Simulation summary

We ran r2SCAN meta-GGA on Zr2PdGa3 (Cm) and found that its Pd-site Vzz is 3.02 ×10²¹ V/m², its Pd quadrupolar asymmetry parameter ηQ is 0.39, its modulus of the palladium nuclear quadrupole coupling e²Qq/h is 48.1 MHz and its highest Pd NQR frequency is 14.0 MHz.
When CsPbNbS4 (P21/m, No. 11) is calculated with r2SCAN+rVV10, the me* is 2.80 m_e.
When CuInW2O8 (C2/c) is calculated with r2SCAN meta-GGA, the bulk-to-shear modulus ratio is 2.58, the longitudinal wave speed cL is 5.07 km s⁻¹, the transverse wave speed cT is 2.56 km s⁻¹, the Debye velocity is 2.87 km s⁻¹, the Debye characteristic temperature is 378 K and the minimum phonon thermal conductivity is 1.1 W/(m·K).
When Ru2GeSi (Fm-3m) is calculated with r2SCAN meta-GGA, the formation energy per atom is -0.4 eV per atom.
When ScNi4Sn (F-43m, No. 216) is calculated with r2SCAN meta-GGA, the CIE L* is 80, the CIELAB a* (+ red, − green) is -4, the CIELAB b* (+ yellow, − blue) is 3 and the colour coordinate C* (CIELAB) is 5.
We ran r2SCAN meta-GGA on Sc4PtGaO (Cmcm, No. 63) and found that its average interband dielectric loss factor ε″ over the 800–2500 nm band is 25.
When Rb2NaGaSb2 (Ibam, No. 72) is calculated with r2SCAN with spin–orbit coupling, the valence-band spin splitting is 0.00 meV, the k-linear spin-splitting coefficient of the valence band is 0.00 eV Å, the conduction-band spin splitting Δc is 0.00 meV and the CB spin-splitting coefficient α is 0.00 eV Å.
When Sc4Al3Ge (Pmm2, No. 25) is calculated with r2SCAN meta-GGA, the imaginary dielectric function ε2 (interband only) at 0.5 eV is 56, the imaginary dielectric function ε2 (interband only) at 0.75 eV is 33, the imaginary dielectric function ε2 (interband only) at 1 eV is 20, the imaginary dielectric function ε2 (interband only) at 1.25 eV is 17, the imaginary dielectric function ε2 (interband only) at 1.5 eV is 17 and the imaginary dielectric function ε2 (interband only) at 2 eV is 13.
When MgPdAuSn (F-43m, No. 216) is calculated with r2SCAN meta-GGA, the shortest Au–Sn bond length is 2.85 Å and the shortest Mg–Pd bond length is 2.85 Å.
We ran r2SCAN+U on La8CoMn7O24 (Pm-3m, No. 221) and found that its N_5d(EF) of La in states/(eV·La atom) is 0.002, its N_4f(EF) of La in states/(eV·La atom) is 0.002, its N_3d(EF) of Co in states/(eV·Co atom) is 0.15, its N_3d(EF) of Mn in states/(eV·Mn atom) is 0.22 and its N_2p(EF) of O in states/(eV·O atom) is 0.049.
We ran r2SCAN meta-GGA on Li2BaSi (Pmmn, No. 59) and found that its 5p orbital population per Ba atom (occupied states) is 6.0, its DOS-weighted average of E − EF over occupied Ba 5p states is -14.21 eV, its 3p orbital population per Si atom (occupied states) is 4.3 and its DOS-weighted average of E − EF over occupied Si 3p states is -1.30 eV.
We ran r2SCAN shifted to the HSE06 gap on BaSrP2O7 (Pnma) and found that its photon energy at which the direct absorption coefficient reaches 1 μm⁻¹ is 7.88 eV, its calculated optical absorption onset relative to Eg is 0.89 eV, its photon energy at which the direct absorption coefficient reaches 10 μm⁻¹ is 8.85 eV, its linear absorption coefficient (direct transitions, 589 nm) is 0.00 per μm and its maximum theoretical PV efficiency for a 0.5-micrometer-thick absorber (direct absorption only) is 0.0 %.
We ran r2SCAN meta-GGA on RhCu2Zn5 (I4/mmm) and found that its Rh-site Vzz is 0.26 ×10²¹ V/m², its Rh quadrupolar asymmetry parameter ηQ is 0.00, its Cu-site Vzz is 1.65 ×10²¹ V/m², its Cu quadrupolar asymmetry parameter ηQ is 0.00, its modulus of the copper nuclear quadrupole coupling e²Qq/h is 8.76 MHz and its highest Cu NQR frequency is 4.38 MHz.
When Y6SbTe2Se3 (C2/m, No. 12) is calculated with r2SCAN+rVV10, the reflection dip wavelength λ_dip is 490 nm and the R at the reflectance dip is 22 %.
We ran r2SCAN meta-GGA on MgHf2ZrRh4 (R-3m, No. 166) and found that its Mg-site Vzz is 0.16 ×10²¹ V/m², its Mg quadrupolar asymmetry parameter ηQ is 0.00, its modulus of the magnesium nuclear quadrupole coupling e²Qq/h is 0.761 MHz, its highest Mg NQR frequency is 0.228 MHz, its Hf-site Vzz is 0.83 ×10²¹ V/m² and its Hf quadrupolar asymmetry parameter ηQ is 0.00.
When La3Pd2Ga9 (Immm, No. 71) is calculated with r2SCAN meta-GGA, the unscreened Drude plasma frequency ħω_p is 2.94 eV, the lowest of the three principal unscreened plasma energies is 2.66 eV, the first (lowest) plasmon energy is 13.62 eV, the opaque-surface solar absorptance α_sol is 40 %, the VLT (10 nm film) is 17 % and the spectral width of the indefinite-permittivity range is 0.00 eV.
When ScZrAs (P4/nmm) is calculated with r2SCAN meta-GGA, the 4p orbital population per As atom (occupied states) is 4.0 and the DOS-weighted average of E − EF over occupied As 4p states is -3.80 eV.
We ran r2SCAN meta-GGA on AcRu2Si2 (I4/mmm, No. 139) and found that its imaginary dielectric function ε2 (interband only) at 0.5 eV is 14, its imaginary dielectric function ε2 (interband only) at 0.75 eV is 16, its imaginary dielectric function ε2 (interband only) at 1 eV is 22, its imaginary dielectric function ε2 (interband only) at 1.25 eV is 19, its imaginary dielectric function ε2 (interband only) at 1.5 eV is 13 and its imaginary dielectric function ε2 (interband only) at 2 eV is 15.
When C8H8BrNO2 (P21) is calculated with r2SCAN+rVV10 shifted to the HSE06 gap, the 589 nm refractive index along an indicatrix axis inclined at 19° to a is 1.60, the index of refraction for b-polarized light (589 nm) is 1.94 and the n(589 nm) at 11° from c is 2.04.
When Y3Mg2AgAu3 (Amm2, No. 38) is calculated with r2SCAN meta-GGA, the C_abs/V of a small sphere in water (400–700 nm) is 26 μm²/μm³ and the C_abs/V of a small sphere in water (700–1350 nm) is 6.2 μm²/μm³.
When CsK3Ag2P2 (Pm, No. 6) is calculated with r2SCAN+rVV10, the hole effective mass along b is 4.5 m_e, the mh at 15° to the (100) plane normal is 5.2 m_e and the mh* (15° from c) is 8.4 m_e.
We ran r2SCAN meta-GGA on MgPd8Sb2 (Immm) and found that its Mg-site Vzz is 0.10 ×10²¹ V/m², its Mg quadrupolar asymmetry parameter ηQ is 0.31, its modulus of the magnesium nuclear quadrupole coupling e²Qq/h is 0.498 MHz, its highest Mg NQR frequency is 0.147 MHz, its Sb-site Vzz is 3.20 ×10²¹ V/m² and its Sb quadrupolar asymmetry parameter ηQ is 0.90.
When K2SiSeS2 (C2/m, No. 12) is calculated with r2SCAN with spin–orbit coupling, the r2SCAN band gap with spin-orbit coupling is 2.90 eV.
We ran r2SCAN meta-GGA on Ba2BiScO5 (Cmc21) and found that its band gap pressure coefficient is -22.7 meV/GPa, its calculated hydrostatic deformation potential of the gap (dE_g/dlnV) is 1.67 eV, its calculated change in the smallest direct energy gap per unit volumetric strain is 1.25 eV and its bulk modulus −V(∂P/∂V) is 73.6 GPa.